At the DFT (r2SCAN) level, a near-interface N dangling bond back-bonded to two Si and one Al for Si₃N₄ on polar Al₀.₂₅Ga₀.₇₅N faces (1.1 Å into the amorphous Si3N4 from interface 1, the metal face, (0001), of Al0.25Ga0.75N against Si3N4) (remark: one site in one model; the glass itself may hold the carrier; the carrier is trapped on other atoms nearby; the same calculation in HSE06 missed its lab check) shows a defect transition level (0/-1) above E_V of Al₀.₂₅Ga₀.₇₅N of 0.91 eV.
At the hybrid DFT (HSE06) level, a Ga dangling bond (backed by three N) with added Cl near the interface of Al2O3 on Al0.25Ga0.75N(0001) (0.8 Å into the Al0.25Ga0.75N from interface 1, the Ga face, (0001), of Al0.25Ga0.75N against Al2O3) (remark: one site in one model; a metastable level; a lower structure may be missing; the passivant also bonds to other atoms; this method missed its lab check) shows a defect transition level (+2/+1) above E_V of Al₀.₂₅Ga₀.₇₅N of 0.18 eV.